Calculated properties

[MACE-MPA-0 (machine-learned potential)] Sr2TiPbO6 in P4/mmm: second-order elastic constant C44 = 60.84 GPa, Poisson's ratio (Voigt–Reuss–Hill average) = 0.275, polycrystalline longitudinal elastic wave velocity v_l = 6.088 km/s, isotropic aggregate V_S = 3.393 km/s, Debye characteristic temperature from elastic data = 467.5 K
[PBE] body-centered cubic aluminium: density of states within about 0.2 eV of the Fermi energy = 0.428 states/eV per atom, average band velocity magnitude at E_F = 16.14 10⁵ m/s